Simulation summary

Within ωB97M-V/SMD//B3LYP-D4, the first transition state in the aqueous oxidation of the Si-H bond of Si(SiH3)3-H (a cluster model of silicon) by HO2⁻ (2 further explicit waters, etchant at 1 mol/L, multistep oxidation; at this point: Si-O forms) is found to have a Si-H Wiberg bond order (bond to the leaving group) of 0.82, a partial charge on the central Si from IAO population analysis of 0.12 e, a charge of the departing H atom in the intrinsic atomic orbital basis of -0.23 e and a Wiberg index of the developing Si···O bond of 0.18.

Within ωB97M-V/SMD//B3LYP-D4, the first intermediate in the aqueous oxidation of the Si-H bond of Si(SiH3)(CH3)(OH)-H (a cluster model of silicon with carbon) by peracetic acid (3 further explicit waters, etchant at 1 mol/L, multistep oxidation; at this point: adduct) is found to have a Si-H Wiberg bond order (bond to the leaving group) of 0.86, a partial charge on the central Si from IAO population analysis of 1.06 e and a charge of the departing H atom in the intrinsic atomic orbital basis of -0.19 e.

Within ωB97M-V/SMD//B3LYP-D4, the second transition state in the aqueous oxidation of the Si-H bond of SiF3-H by peracetic acid with HF (3 further explicit waters, etchant at 1 mol/L, its parts already together, multistep oxidation; at this point: Si-F forms and H transfer) is found to have a Si-H Wiberg bond order (bond to the leaving group) of 0.78, a partial charge on the central Si from IAO population analysis of 1.75 e, a charge of the departing H atom in the intrinsic atomic orbital basis of -0.28 e and a Wiberg index of the developing Si···F bond of 0.24.

Within ωB97M-V/SMD//B3LYP-D4, the transition state in the aqueous oxidation of the Si-H bond of Si-H on the dimer of a nine-atom cage cut from Si(100) and capped with H (a cluster model of silicon) by H2O2 with HF (3 further explicit waters, etchant at 1 mol/L, its parts already together, one-step oxidation; at this point: Si-O forms, H-O forms, Si-H breaks, O-O breaks and 4 H transfers) is found to have a Si-H Wiberg bond order (bond to the leaving group) of 0.72, a partial charge on the central Si from IAO population analysis of 0.36 e, a charge of the departing H atom in the intrinsic atomic orbital basis of -0.10 e and a Wiberg index of the developing Si···O bond of 0.39.